Calculated properties

Zn2Rh4Sr3(001) surface (C2/m) (slab thickness = 8.3 Å) was studied in rev-vdW-DF2 (remark: doubtful: it includes the strain energy of another functional's geometry), where its γ_surf equals 1.11 J/m^2.
Within DFT-PBEsol, Mo2W3V3(010) surface (Immm) (slab thickness = 6.5 Å) is found to have a γ_surf of 3.37 J/m^2.